Within r2SCAN, Ba2CaAg6 (P6/mmm) is found to have a plasma frequency of 3.92 eV, a rms Fermi velocity of 6.79 ×10⁵ m/s, a resistivity times mean free path of 23.2 ×10⁻¹⁶ Ω m², a lowest plasma frequency of 3.16 eV, a highest plasma frequency of 4.24 eV and a resistivity times mean free path along best axis of 20.5 ×10⁻¹⁶ Ω m².

Within r2SCAN, ordered AgTe₀.₅S₀.₅ (No. 5) is found to have a plasma frequency of 4.15 eV, a rms Fermi velocity of 6.82 ×10⁵ m/s, a resistivity times mean free path of 20.1 ×10⁻¹⁶ Ω m², a lowest plasma frequency of 2.57 eV, a highest plasma frequency of 6.08 eV and a resistivity times mean free path along best axis of 9.73 ×10⁻¹⁶ Ω m².